{"compound": "one Sc atom on free-standing pristine monolayer 1H-MoSe2", "system": "where it lands, in a periodic sheet of 81 atoms", "method": "r2SCAN+rVV10", "E_HOMO − E_vac (atom side) [eV]": -3.84, "LUMO energy referenced to vacuum at the atom-bearing face [eV]": -3.63}
{"compound": "an interstitial N2 molecule in amorphous InGaZnO4 of low density (5.53 g/cm³)", "system": "at a site beside a void where it rests at charge 0 as an N2 molecule, with N bonded to no metal, and N bonded to no metal, Fermi level at the conduction band minimum, against N2 gas", "method": "DD-PBE0", "remark": "a learned potential made the glass; not checked against measurements; without dispersion; one site in one model", "defect formation energy, q = 0 [eV]": 0.23}
{"compound": "gaseous GaMe2Br⁺", "system": "doublet, cation of: bromodimethylgallium", "method": "ωB97X-D3(BJ)", "Hirshfeld charge q(Ga) [e]": 0.64, "least positive Hirshfeld (stockholder) charge on one coordinated methyl group [e]": 0.08, "highest signed partial charge on one Me ligand (Hirshfeld partitioning) [e]": 0.27, "Hirshfeld charge q(Br) [e]": 0.01, "Hirshfeld spin density on Ga": 0.13, "lowest integrated Hirshfeld spin density on a single CH3 ligand": 0.10}
{"compound": "aqueous conversion of [Cu(C2H4N4)(OH)(H2O)3]⁺ (square pyramidal, doublet, ligand bound by 1 ring N, protonated at ring N) to [Cu(C2H3N4)(H2O)4]⁺ (square pyramidal, doublet, ligand bound by 1 ring N)", "system": "balanced by liquid water; ligand, in any protonation state: 3-amino-1,2,4-triazole", "method": "ωB97M-V/SMD//B3LYP-D4 with no outer waters", "remark": "not checked against measurements", "change in standard Gibbs free energy at 25 °C [kJ/mol]": 7.6}
{"compound": "2-atom Ni cluster on hydroxylated α-Al2O3(0001), with 15.3 bridging OH per nm²", "system": "lowest form found, unreacted with the surface", "method": "DFT-PBEsol", "remark": "the same calculation in r2SCAN+rVV10 missed its lab check", "Eb = [n E_adatom/slab − E_cluster/slab − (n − 1) E_slab]/n [eV]": 0.91, "ΔE for detaching one adatom to infinite separation on the surface [eV]": 1.83, "energy per atom above the bulk-metal reference [eV]": 3.05, "energy released per atom on forming the adsorbed cluster from free gas-phase atoms (positive if exothermic) [eV]": 2.41}
{"compound": "gaseous AlHBr", "system": "name: bromohydridoaluminium", "method": "ωB97X-D3(BJ)", "harmonic vibrational wavenumber (mode 1 of 3, in increasing order) [1/cm]": 412, "harmonic vibrational wavenumber (mode 2 of 3, in increasing order) [1/cm]": 559, "harmonic vibrational wavenumber (mode 3 of 3, in increasing order) [1/cm]": 1849}
{"compound": "e + CH2FCl → H + CHFCl+ + 2e (dissociative ionization, gas phase)", "method": "ωB97M-V//ωB97X-D3(BJ)", "thermodynamic threshold (T = 0 K) [eV]": 12.51}
{"compound": "β-Si3N4(0001) carrying NH2 at 6.0 per nm² and NH at 6.0 per nm², with 6.0 NH2 per nm² converted to F", "system": "reaction NH2(surface) + HF(g) → F(surface) + NH3(g), 1.50 nm² cell", "method": "r2SCAN+rVV10", "remark": "not checked against measurements", "mean reaction energy between zero coverage and this coverage [eV]": -1.01, "mean energy change of the reaction on going from 4.0 nm⁻² to this coverage [eV]": -0.93}